Simulation summary

Crystal, Symmetry, System, Theory, Remark, Result, experiment
Ni4P2O9, Pnma, -, GGA-PBEsol, doubtful, wavenumber of the lowest-lying optical phonon at the Brillouin zone centre (negative if imaginary) -657.4 cm^-1, -
BeCu2GeSe4, "Ama2, #40", -, MACE-MPA-0 (machine-learned potential), without LO-TO splitting, ω_max(Γ) 522 cm^-1, -
Pb2HfSnO6, P4/mmm, -, GGA-PBEsol, -, heat of formation -2.05 eV/atom, -
AgCu3, "Pmmn, #59", -, r2SCAN+SOC, doubtful: it includes the strain energy of another functional's geometry, heat of formation 0.10 eV/atom, -
Rb2AgCl, Cmcm, -, HSE, -, calculated band gap 0.00 eV, -
Rh4NiCu, P3m1, -, GGA-PBEsol, -, lattice parameter a 2.651 Å; c-axis length 12.68 Å; ρ_calc 11.49 g/cm^3; mean nearest-neighbour (NN) spacing 2.587 Å; shortest Ni nearest-neighbour distance 2.539 Å; d_max from Ni to its first coordination shell 2.651 Å, -
Ag3Au2CoSn8, "Pm, #6", -, r²SCAN, -, heat of formation 0.04 eV/atom, -
TiMo2Se6, P3m1, +3.6% shear strain between [1-100] and [11-20], LDA, -, calculated band gap 0.00 eV, -
Fe6GaGe, "P4/mmm, #123", "(001)-plane biaxial strain: +3%, cell clamped out of plane", rSCAN, -, average DOS within approximately ±0.2 eV of the Fermi level 0.479 states/eV per atom; spin polarization around the Fermi energy -3.09 %; highest spin magnetic moment among all atomic sites 2.713 Bohr magnetons; strain energy 19.96 meV per atom; half-trace of the in-plane stress tensor (compression negative) 8.782 GPa, -
C10H6As4Se4, "Fmmm, #69", -, LDA, -, volume 15.6 Å³ per atom, -
ordered Mg0.2Cd0.8O, "I4/m, #87", -, HSE, -, calculated minimum direct band gap 2.555 eV, -
Al3FeRh2, "P4/mmm, #123", -, optB88-vdW, doubtful: it includes the strain energy of another functional's geometry, heat of formation -0.81 eV/atom, -
LuOPV, "Pmma, #51", -, PBEsol+DMFT, -, calculated band gap 0.60 eV, -
NiPd5Si3, "I-4m2, #119", "ε_[100] = -1%, uniaxial", r²SCAN, -, c-axis length 16.64 Å; ρ_calc 8.436 g/cm^3; mean nearest-neighbour (NN) spacing 2.407 Å; shortest Si nearest-neighbour distance 2.368 Å; d_max from Si to its first coordination shell 2.503 Å; average transverse strain 0.348 %, -
ordered Zr0.5Ti2.5N4, "Cmmm, #65", -, GGA-PBEsol, -, heat of formation -1.43 eV/atom, -
BaPb3, R-3m, +1.6% biaxial strain in the (0001) plane, r²SCAN, -, lattice parameter a 7.541 Å; c-axis length 25.57 Å; ρ_calc 9.008 g/cm^3; mean nearest-neighbour (NN) spacing 3.394 Å; shortest Pb nearest-neighbour distance 3.201 Å; d_max from Pb to its first coordination shell 4.340 Å, "unstrained BaPb3 (Mg3In type, R-3m): density = 9.62 g/cm³ (single crystal, X-ray density, single-crystal X-ray diffraction); unstrained BaPb3 (hR36, R-3m): a = 7.298, c = 25.765 Å"